At the SevenNet-l3i5+D3(BJ) (machine-learned potential) level, In7NP3As3 in Imm2, No. 44 (-0.75% biaxial strain in the (001) plane) shows an E_strain of 0.745 meV atom⁻¹ and a mean in-plane normal stress in the tension-positive convention of -0.642 GPa.
At the PBE+rVV10L level, a sheet of ZrHf3S8 shows an E_vac − E_VBM of 6.4 eV.
At the PBEsol level, ordered Cd0.5Zn0.5O in P3m1, No. 156 shows a modulus of rigidity (Hill average) of 23.73 GPa, a Hill Young's modulus EH of 66.68 GPa, a second-order elastic constant C11 of 144.0 GPa, a second-order elastic constant C12 of 92.90 GPa, a second-order elastic constant C13 of 99.37 GPa and a second-order elastic constant C33 of 198.4 GPa.
At the r²SCAN+rVV10 level, PbZnO2 in P4mm, No. 99 shows an electron effective mass m* of 0.71 m_0.
At the HSE06@PBE level, WMoSe2Te2 in P-6m2, No. 187 (+2% uniaxial strain along [11-20]) shows a calculated direct band gap of 1.219 eV.
At the PET-MAD-S 1.6 (machine-learned potential) level, LiPd2Zn in Fm-3m, No. 225 shows a cell volume per atom of 13 Å3/atom.
According to PBEsol, InB2AlP4 in Amm2 (+2% uniaxial strain along [001], other dimensions held) (remark: without LO-TO splitting) has a maximum zone-center phonon frequency (no LO-TO splitting) of 646 cm-1.
At the rev-vdW-DF2 level, SnSiTe in P4/nmm, No. 129 shows a cell volume per atom of 27 Å3/atom.